When tetragonal NdIrSb in I4_1md is calculated with MS-B86bl, the cell volume per atom is 24.0 A^3/atom.
When CrAu2Ni in I-4m2 is calculated with SevenNet-l3i5 (machine-learned potential), the cell volume per atom is 15.6 A^3/atom.
When monoclinic CsScSe2 in C2/c is calculated with r²SCAN, the cell volume per atom is 39.3 A^3/atom.
When monoclinic Sr3Zn4Si2 in C2/m ((001)-plane biaxial strain: +1.5%) is calculated with DFT-LDA, the cell volume per atom is 23.0 A^3/atom.
When trigonal SrMgAg2In2 in P-3m1 ((0001)-plane biaxial strain: +0.5%) is calculated with r²SCAN, the cell volume per atom is 25.1 A^3/atom.
When TaSiC2 in P3m1 (-0.8% biaxial strain in the (0001) plane) is calculated with GGA-PBEsol, the cell volume per atom is 12.0 A^3/atom.
When monoclinic Nb6Cr in C2/m ((010)-plane biaxial strain: +1%) is calculated with GGA-PBEsol, the cell volume per atom is 16.7 A^3/atom.
When BeCu2ZrS4 in C2 is calculated with PET-MAD-S 1.6 (machine-learned potential), the cell volume per atom is 18.4 A^3/atom.